DFT-r2SCAN run on Ta2O5 in Pbam finished: ΔE (vs. Pmm2 phase) = 74.61 meV/atom
SevenNet-l3i5+D3(BJ) (machine-learned potential) run on BaSrZr2O6 (barium strontium zirconium oxide) in Cmmm, #65 finished: ΔE (vs. Pmm2 phase) = -5.87 meV/atom